First-principles data

| crystal | symmetry | system | functional | remark | result | experiment |
|---|---|---|---|---|---|---|
| Pt9CuIn2 | P4/mmm | - | TM | - | density of states within about 0.4 eV of the Fermi energy 0.806 states/eV per atom | - |
| (10-10)-oriented La2PtAs2 surface | P6_3/mmc | 7.5 Å film | r2SCAN+D3(BJ)-ATM+SOC | doubtful: it includes the strain energy of another functional's geometry | surface energy γ 1.44 J m-2 | - |
| Pd2Au5Ag2 | - | (001)-oriented slab, about 8 Å thick (on the ordered crystal's own axes), with Hg for the outermost Au | hybrid DFT (HSE06) | - | work function φ 4.33 eV | - |
| YZrCu2Ga2 | P-6m2 | - | DFT (r2SCAN) | - | a-axis length 4.250 Å; lattice parameter c 6.861 Å; crystal density 6.912 g/cm^3; average nearest-neighbor distance 2.625 Å; min. internuclear distance 2.458 Å | - |
| La2GaAl5 | Amm2 | Cd substituting for Ga, 1 in 4 | hybrid DFT (HSE06) | - | density of states within about 0.4 eV of the Fermi energy 0.297 states/eV per atom | - |
| Bi5SbTe9 | P3m1 | Sn incorporated on the Bi sublattice (site 4 of 5), 1 in 15 | PET-OMat-S+D3(BJ) (machine-learned potential) | - | energy of substitution -0.13 eV | - |
| Pb6CdSnS8 | P2/m | neutral S vacancy (next to 1 Cd and 5 Pb), 32-atom cell, from the pure elements | SCAN+rVV10 | doubtful: it includes the strain energy of another functional's geometry | defect formation energy 2.39 eV | - |
| (100)-oriented CoPtCu2 surface | I4/mmm | 3.6 Å film | PBEsol+SOC | doubtful: it includes the strain energy of another functional's geometry | surface energy γ 2.11 J m-2 | - |
| In4SbP3 | P-43m | - | DFT (r2SCAN) | - | E_f -0.29 eV/atom | - |
| Au4Cu2Zn3 | - | (001)-oriented slab, about 12 Å thick (on the ordered crystal's own axes) | HISS | - | density of states within about 0.2 eV of the Fermi energy 0.214 states/eV per atom | - |
| zinc blende BeS | F-43m | Ge incorporated on the S sublattice, 1 in 27 | r2SCANh | - | calculated width of the largest electronic gap close to E_F 1.369 eV; calculated electronic gap between occupied and empty levels 0.000 eV; net spin magnetization integrated over the cell 2 μB; max. atomic spin moment m_s 0.605 μB | undoped BeS (F-43m): band gap = 5.5 eV |
| PbGeAs4Te8 | Cm | - | PET-OMat-S (machine-learned potential) | doubtful: it includes the strain energy of another functional's geometry | GeAs2Te4–PbAs2Te4 mixing energy (R3m endmembers as reference) -4.550 meV per atom | - |
| LiAuP2 | Cc | Zn incorporated on the Au sublattice, 1 in 10 | AM05 | doubtful: it includes the strain energy of another functional's geometry | energy of substitution 0.71 eV | - |
| HfSn2GeO8 | Cm | neutral O vacancy (site 7 of 8), 36-atom cell, from the pure elements | r2SCAN+rVV10 | doubtful: it includes the strain energy of another functional's geometry | defect formation energy 4.50 eV | - |
| Cu4Ge2Te3Se3 | P1 | - | DFT (r2SCAN) | - | volume per atom 24.1 Å3/atom | - |
| (11-20)-oriented CuZnOS surface | P3m1 | 6.6 Å film | DFT (PBEsol) | - | calculated E_g 0.00 eV | - |
| SnTiO3 | P-1 | Ga incorporated on the Sn sublattice, 1 in 6 | N12 | - | energy of substitution 0.93 eV | - |
| Cu2ZnSiS3Se | Cm | - | r2SCAN+D3(BJ) | - | calculated direct gap E_g,dir 1.398 eV | - |
| Ti2TaRu3 | Cmmm | (010) surface, 6.5 Å film | GAM | - | density of states within about 0.2 eV of the Fermi energy 0.873 states/eV per atom | - |
| 1T-TiTe2 | P-3m1 | 2D form, 1 layer | rev-vdW-DF2 | - | E_f -0.61 eV/atom | - |
| V2RhPt | Cmmm | neutral Pt on the Rh site, 32-atom cell, from the pure elements | DFT (PBEsol) | - | defect formation energy -0.46 eV | - |
| UBiTe | P4/nmm | (001) surface, 8.9 Å film | hybrid DFT (HSE06) | - | calculated E_g 0.00 eV | - |
| Ti2Ta2NbRu5 | P4/mmm | - | MACE-MPA-0 (machine-learned potential) | - | G_VRH 64.63 GPa; aggregate Young's modulus Y (VRH) 176.1 GPa; elastic constant C11 331.8 GPa; elastic constant C12 128.7 GPa; elastic constant C13 163.9 GPa; elastic constant C33 342.7 GPa | - |
| Pd3Ag4 | Immm | (100) surface, 4.2 Å film | hybrid DFT (HSE06) | - | calculated E_g 0.00 eV | - |